{"formula": "Q³ α-cristobalite SiO2(101) surface (4.9 SiOH nm⁻²)", "case": "band of the Mo-O stretch of O bonded to Mo and Si (mixed with the Si-O stretch of O bonded to Mo and Si; one mode per cell) at the reacting site before the step O-MoCl4* + H2O → O-MoCl3(OH)* + HCl (earlier: MoCl5 binds at O-H and loses Cl as HCl), cell area 1.6 nm²", "xc": "rev-vdW-DF2", "remark": "not checked against measurements", "infrared intensity I⊥ (per cell, field perpendicular to the surface plane) [km/mol]": 480}
{"formula": "amorphous InGaZnO4", "case": "O atom (bonded to 1 Ga and 3 Zn; 2.54 Å from the defect) at an O vacancy (charge +2; the missing O was bonded to 2 In and 1 Zn; nearest metals Zn at 2.0 Å, In at 2.1 Å, In at 2.3 Å, Zn at 2.7 Å and Zn at 3.1 Å)", "xc": "r²SCAN", "remark": "not checked against measurements; a learned potential made the glass; without the cell's charged background, about 0.2 eV higher per unit of positive charge; with the core hole its sign may differ", "initial-state chemical shift of the O 1s binding energy from its mean in the defect-free film [eV]": 0.06, "initial-state contribution to the O 1s binding energy shift, referenced to the same atom with no defect present [eV]": 0.32}